DFT results

According to r²SCAN+rVV10, a CuInP2S6-type monolayer of CuBiP2Se6 in its polar form (the polar form is taken with its dipole pointing up, in an applied vertical field D/ε0, positive upward, atoms held fixed) (remark: not checked against measurements) has a theoretical band gap E_g under a -2 V/nm external electric field of 1.694 eV, a theoretical band gap E_g under a -1 V/nm external electric field of 1.698 eV, a theoretical band gap E_g under a -0.4 V/nm external electric field of 1.700 eV, a theoretical band gap E_g under a 0 V/nm external electric field of 1.702 eV, a theoretical band gap E_g under a 0.4 V/nm external electric field of 1.703 eV and a theoretical band gap E_g under a 1 V/nm external electric field of 1.705 eV.